Calculated properties

Calculations on the reaction NO* → N* + O* on Sc/Si-terminated ScSi(010) (axes c < a < b) with harmonic transition-state theory on rev-vdW-DF2 (remark: this method missed its lab check on barriers; the program warned about an electronic state) yield a log10 of the reverse rate coefficient in s⁻¹ per surface site at 300 °C, for unit coverages of the reacting species of -7.1.
With harmonic transition-state theory on RPBE//rev-vdW-DF2, we obtain for amidinate ligand loss Al(Me-amd)(C2H5)2* → Al(C2H5)2* + Me-amd* on mixed Al/Co-terminated CoAl(110) (Me-amd: N,N'-dimethylacetamidinate) a log10 of the reverse rate coefficient in s⁻¹ per surface site at 300 °C, for unit coverages of the reacting species of 8.2 and a log10 of the reactive sticking coefficient at 300 °C of -11.7.
Calculations on the reaction cyclo[CH(SiI2)CHCHCHCH]* → (Cp)* + SiI2* on Co/Si-terminated CoSi(100) with harmonic transition-state theory on optB88-vdW//rev-vdW-DF2 (remark: the same calculation in rev-vdW-DF2 missed its lab check on barriers; the barrier may be far too high, as the path may not begin at the reactant's lowest pose) yield a log10 of the reverse rate coefficient in s⁻¹ per surface site at 300 °C, for unit coverages of the reacting species of 5.4.
Calculations on the surface reaction MoO(OH)I2* + H* ⟶ MoOI2* + H2O* on the Mo(111) slab with harmonic transition-state theory on r²SCAN+rVV10//rev-vdW-DF2 (remark: the same calculation in rev-vdW-DF2 missed its lab check on barriers; a bond is so stretched that an adsorbate may be little more than its pieces; the barrier may be far too high, as the path may not begin at the reactant's lowest pose; probably too high; only an estimate, as no saddle converged) yield a log10 of the reverse rate coefficient in s⁻¹ per surface site at 300 °C, for unit coverages of the reacting species of 2.1.
Calculations on the reaction SiI3OC(CH3)(CHC(CH3)(O))* → acac* + SiI3* on Si-terminated CoSi2(111) (acac: acetylacetonate) with harmonic transition-state theory on rev-vdW-DF2 (remark: this method missed its lab check on barriers; only an estimate, as no saddle converged) yield a log10 of the reverse rate coefficient in s⁻¹ per surface site at 300 °C, for unit coverages of the reacting species of 0.3 and a log10 of the reactive sticking coefficient at 300 °C of -0.1.
With harmonic transition-state theory on RPBE//rev-vdW-DF2, we obtain for the surface reaction NH3* + F* ⟶ NH2* + HF* on the Ir(211) slab a log10 of the reverse rate coefficient in s⁻¹ per surface site at 300 °C, for unit coverages of the reacting species of 7.7.
With harmonic transition-state theory on optB88-vdW//rev-vdW-DF2, we obtain for the surface reaction CH3NH2(ads) → CH2NH2(ads) + H(ads) on the Mo/N-terminated (001) plane of β-Mo2N (remark: the same calculation in rev-vdW-DF2 missed its lab check on barriers; the program warned about an electronic state) a log10 of the reverse rate coefficient in s⁻¹ per surface site at 300 °C, for unit coverages of the reacting species of 4.1.
Calculations on the reaction Si2H6* → 2 SiH3* on Si-terminated hexagonal MoSi2(10-11) with harmonic transition-state theory on RPBE//rev-vdW-DF2 (remark: the saddle is mainly another motion than the bond's breaking) yield a log10 of the reverse rate coefficient in s⁻¹ per surface site at 300 °C, for unit coverages of the reacting species of -3.4 and a log10 of the reactive sticking coefficient at 300 °C of -14.6.
Calculations on the surface step MoCl5* + SiCl3* → MoCl4* + SiCl4* on the silicon-terminated (110) face of Mo3Si with harmonic transition-state theory on optB88-vdW//rev-vdW-DF2 (remark: the same calculation in rev-vdW-DF2 missed its lab check on barriers; a lower minimum than the products' lies just after the saddle) yield a log10 of the reverse rate coefficient in s⁻¹ per surface site at 300 °C, for unit coverages of the reacting species of 12.6.
With harmonic transition-state theory on rev-vdW-DF2, we obtain for the reaction Cu(CH3C(CH2)CH3)* → Cu* + CH3C(CH2)CH3* on Al-terminated θ-CuAl2(001) (remark: this method missed its lab check on barriers; the surface itself rearranges; the saddle has no imaginary mode on a rigid slab; the saddle is mainly another motion than the bond's breaking) a log10 of the reverse rate coefficient in s⁻¹ per surface site at 300 °C, for unit coverages of the reacting species of 6.1.
With harmonic transition-state theory on optB88-vdW//rev-vdW-DF2, we obtain for the bond scission of adsorbed SiH2F2 that gives SiHF2* and H* on ruthenium (0001) (remark: the same calculation in rev-vdW-DF2 missed its lab check on barriers; it probably has a faster way to split; no saddle was found on the path; a reactant or product has no intact minimum) a log10 of the reverse rate coefficient in s⁻¹ per surface site at 300 °C, for unit coverages of the reacting species of -4.2.
Calculations on the dissociation of adsorbed RuH(PF3)3 into adsorbed RuH(PF3)2 and PF3 on the Al-terminated RuAl(100) surface with harmonic transition-state theory on rev-vdW-DF2 (remark: this method missed its lab check on barriers; an adsorbate has partly split; only an estimate, as no saddle converged) yield a log10 of the reverse rate coefficient in s⁻¹ per surface site at 300 °C, for unit coverages of the reacting species of -2.6.
Calculations on MoCl5* + H* → MoCl4* + HCl* on Si-terminated Mo5Si3(110) with harmonic transition-state theory on RPBE//rev-vdW-DF2 (remark: a bond is so stretched that an adsorbate may be little more than its pieces; only an estimate, as no saddle converged; further bonds break past the saddle) yield a log10 of the reverse rate coefficient in s⁻¹ per surface site at 300 °C, for unit coverages of the reacting species of -3.4.
Calculations on the bond cleavage step SiCl3N(C(CH3)(NCH3))(CH3)* → SiCl2N(C(CH3)(NCH3))(CH3)* + Cl* on the Si termination of IrSi(011) in the b < a < c setting with harmonic transition-state theory on optB88-vdW//rev-vdW-DF2 (remark: the same calculation in rev-vdW-DF2 missed its lab check on barriers; DFT didn't follow the whole path) yield a log10 of the reverse rate coefficient in s⁻¹ per surface site at 300 °C, for unit coverages of the reacting species of -8.3 and a log10 of the reactive sticking coefficient at 300 °C of 0.0.
With harmonic transition-state theory on rev-vdW-DF2, we obtain for the reaction Sc(cyclo[C(CH2)CHCHCHCH])* → Sc* + cyclo[C(CH2)CHCHCHCH]* on Al/Sc-terminated Al3Sc(111) precovered with 12.1 N per nm² (1.16 nm² cell) (remark: this method missed its lab check on clean surfaces' barriers; the surface itself rearranges; the layer rearranges into a higher form than its reference, and a lower one may exist; the layer rearranges into a lower form than its reference; the layer has a lower arrangement that the search missed; counts from the reactant's rearranged layer; the top may be too high, as its layer is in a higher form than the reactant's; may include a further rebuilding of the surface) a log10 of the reverse rate coefficient in s⁻¹ per surface site at 300 °C, for unit coverages of the reacting species of -10.8.
With harmonic transition-state theory on rev-vdW-DF2, we obtain for the dissociation of adsorbed Al(C2H5)3 into adsorbed Al(C2H5)2 and C2H5 on the Al-terminated Al3Ti(110) surface (remark: this method missed its lab check on barriers; it probably has a faster way to split; no saddle, as the path falls straight to the products; a reactant or product has no intact minimum; further bonds break past the saddle) a log10 of the reverse rate coefficient in s⁻¹ per surface site at 300 °C, for unit coverages of the reacting species of 9.8.